Simulation summary

trigonal Ba3SrFe2O9 (P-3m1, trigonal), neutral O vacancy (V_{O}) (6-fold site), supercell size: 45 atoms
functional: hybrid DFT (HSE06)
remark: not the ground state
calculated width of the largest electronic gap close to EF: 1.383 eV
calculated energy separation between the highest filled and lowest empty states: 1.383 eV
M_tot per cell: 20 μB
max. atomic spin moment ms: 3.188 μB

TiO2-II (Pbcn, orthorhombic), substitutional Y impurity at the Ti site (Y_{Ti}), site fraction 1/8
functional: hybrid DFT (HSE06)
ΔE_sub: 2.28 eV

tetragonal K4Mg4As2BiSb (I4mm, tetragonal)
functional: hybrid DFT (HSE06)
theoretical density: 3.402 g/cm3
average nearest-neighbor distance: 3.053 Å
a-axis length: 6.649 Å
unit-cell parameter c: 16.21 Å
mean Bi–neighbor distance (4 nearest neighbors): 2.940 Å
mean Sb–neighbor distance (4 nearest neighbors): 2.884 Å

monoclinic Hf7ZrSi8 (Cm, monoclinic)
functional: PET-MAD-S 1.6 (machine-learned potential)
bulk modulus: 139 GPa